CoNiCu<sub>3</sub>(11-20) surface (space group R3m, rhombohedral), 6.2 Å thick layer / HISS / net spin moment: 0.59 μ_B/atom
Fe<sub>3</sub>Ni(010) surface (space group Immm, orthorhombic), 9.8 Å thick layer / mBEEF / net spin moment: 2.32 μ_B/atom
Sr<sub>2</sub>FeO<sub>3</sub>Br (space group P4/nmm, tetragonal) / BEEF-vdW / net spin moment: 0.65 μ_B/atom
FePt<sub>2</sub>Ni<sub>6</sub>(001) surface (space group C2/m, monoclinic), 14.4 Å thick layer / optPBE-vdW / net spin moment: 0.82 μ_B/atom
CrSeBr (space group Pmmn) / rVV10 / net spin moment: 1.00 μ_B/atom
Fe<sub>2</sub>PdNi<sub>2</sub> (space group P4/mbm, tetragonal) / TASK / net spin moment: 1.63 μ_B/atom
LaCrOSe<sub>2</sub> (space group C2/m, monoclinic) / DFT (r2SCAN) / net spin moment: 0.60 μ_B/atom
RuPdPtO<sub>6</sub> (space group P312, trigonal) / DFT (LDA) / net spin moment: 0.20 μ_B/atom
MnFeGe (space group Pmmn, orthorhombic) / PBEsol+SOC / net spin moment: 1.66 μ_B/atom
D019 Co3Pt (space group P63/mmc), (0001) surface, 6.1 Å film / hybrid DFT (HSE06) / net spin moment: 1.62 μ_B/atom
Fe<sub>5</sub>Pt<sub>3</sub>PdNi(110) surface (space group P4mm, tetragonal), 3.8 Å thick layer / DFT (r2SCAN) / net spin moment: 1.90 μ_B/atom
Ti<sub>3</sub>FeCoIr (space group I4/mmm, tetragonal) / r2SCAN+rVV10 / net spin moment: 0.28 μ_B/atom